{"formula": "Ba2CaLaSi2", "sg": "P-4m2, No. 115", "xc": "GGA-PBE", "mass per unit volume [g/cm³]": 4.07, "decomposition energy (negative if stable) [meV per atom]": 76, "cohesive energy per atom [eV per atom]": 3.57, "electronic density of states at the Fermi level N(EF) [per eV per atom]": 0.91}
{"formula": "LaBi2O4Br", "sg": "P4/mmm, No. 123", "xc": "r2SCAN+D4", "mass per unit volume [g/cm³]": 7.94, "decomposition energy (negative if stable) [meV per atom]": -69}
{"formula": "Pd4Zn", "sg": "I4/m", "xc": "r2SCAN meta-GGA", "mass per unit volume [g/cm³]": 11.17, "decomposition energy (negative if stable) [meV per atom]": 4, "cohesive energy per atom [eV per atom]": 3.86, "electronic density of states at the Fermi level N(EF) [per eV per atom]": 0.85}
{"formula": "PbZrS3", "sg": "Pnma", "xc": "r2SCAN meta-GGA", "mass per unit volume [g/cm³]": 5.32, "decomposition energy (negative if stable) [meV per atom]": -17, "cohesive energy per atom [eV per atom]": 4.83}
{"formula": "Ti3SnN2", "sg": "P63/mmc", "xc": "r2SCAN meta-GGA", "mass per unit volume [g/cm³]": 6.37, "decomposition energy (negative if stable) [meV per atom]": 34, "cohesive energy per atom [eV per atom]": 5.88, "electronic density of states at the Fermi level N(EF) [per eV per atom]": 0.60}
{"formula": "Lu2ScO3Cl3", "sg": "C2/m, No. 12", "xc": "BEEF-vdW", "mass per unit volume [g/cm³]": 5.38}
{"formula": "Sc2Sb", "sg": "P4/nmm, No. 129", "xc": "r2SCAN+rVV10", "mass per unit volume [g/cm³]": 5.09, "decomposition energy (negative if stable) [meV per atom]": -31, "cohesive energy per atom [eV per atom]": 4.66, "electronic density of states at the Fermi level N(EF) [per eV per atom]": 0.62}
{"formula": "ThIr3Ge2", "sg": "P6/mmm", "xc": "r2SCAN+rVV10", "mass per unit volume [g/cm³]": 15.23, "decomposition energy (negative if stable) [meV per atom]": 57, "cohesive energy per atom [eV per atom]": 6.90, "electronic density of states at the Fermi level N(EF) [per eV per atom]": 0.29}
{"formula": "VRhSb", "sg": "Pnma, No. 62", "xc": "r2SCAN meta-GGA", "mass per unit volume [g/cm³]": 8.82, "cohesive energy per atom [eV per atom]": 4.60}
{"formula": "RhAs3", "sg": "Im-3", "xc": "r2SCAN+rVV10", "mass per unit volume [g/cm³]": 7.15, "decomposition energy (negative if stable) [meV per atom]": -61, "cohesive energy per atom [eV per atom]": 4.25, "experimental value": "density = 7.21 g/cm³ (skutterudite, 298 K, X-ray density)"}
{"formula": "Be2PoTe", "sg": "P3m1, No. 156", "xc": "r2SCAN+rVV10", "mass per unit volume [g/cm³]": 6.22, "decomposition energy (negative if stable) [meV per atom]": 13, "cohesive energy per atom [eV per atom]": 3.46}
{"formula": "BaCu2SeS", "sg": "I4mm, No. 107", "xc": "r2SCAN+rVV10", "mass per unit volume [g/cm³]": 6.25, "decomposition energy (negative if stable) [meV per atom]": 29, "cohesive energy per atom [eV per atom]": 4.34}